Task: estimate the BLYP result for zeta-V$_{4}$C$_{3}$ (remark: doubtful: it includes the strain energy of another functional's geometry).
Answer: enthalpy of formation -0.57 eV atom⁻¹

Task: estimate the HSE result for ZrVS$_{4}$ (Pc) (remark: doubtful: it includes the strain energy of another functional's geometry).
Answer: enthalpy of formation -1.25 eV atom⁻¹

Q: What does r²SCAN+D3(BJ) give for a nanosheet of ordered WS$_{1.5}$Se$_{0.5}$ (P2$_{1}$/m) (1L)?
A: The enthalpy of formation is -0.80 eV atom⁻¹.

Q: What does GGA-PBEsol give for YAgCuIn (F$\bar{4}$3m)?
A: The enthalpy of formation is -0.36 eV atom⁻¹.